Mn in an interstitial position in ordered Ge0.25Si0.75 [P-4m2] (atomically ordered alloy) was studied in r2SCAN with HSE06 band edges (remark: a lower state may be missing; this method missed its lab check), where its lowest stable charge equals 0.00 e.